Simulation summary

oxidative addition of SiH2Cl2 to Rh(hfac)(CO)2 in the gas phase, giving RhH(SiHCl2)(hfac)(CO)2, hfac: hexafluoroacetylacetonate
functional: PW6B95-D3(BJ)//ωB97X-D3(BJ)
remark: the same calculation in ωB97M-V missed its lab check on activation energies
activation enthalpy at 298 K (from separated reactants, singlet path): 51.2 kJ/mol

the gas-phase insertion Ni(tmeda)Cl2 + SiF2 → Ni(SiClF2)(tmeda)Cl, tmeda: tetramethylethylenediamine
functional: ωB97M-V//ωB97X-D3(BJ)
remark: this method missed its lab check on activation energies; spin-contaminated
activation enthalpy at 298 K (from separated reactants, singlet path): 31.1 kJ/mol

the gas-phase oxidative addition Ru(PhEt) + HF → RuH(PhEt)F, PhEt: ethylbenzene
functional: PW6B95-D3(BJ)//ωB97X-D3(BJ) (ωB97X-V for some structures)
remark: the same calculation in ωB97M-V missed its lab check on activation energies
activation enthalpy at 298 K (from separated reactants, triplet path): 29.8 kJ/mol

the gas-phase protolysis TiF4 + CH3CH2OH → Ti(CH3CH2O)F3 + HF
functional: r²SCAN-D4//ωB97X-D3(BJ)
remark: the same calculation in ωB97M-V missed its lab check on activation energies; the saddle lies below the separated products
activation enthalpy at 298 K (from separated reactants, singlet path): 3.3 kJ/mol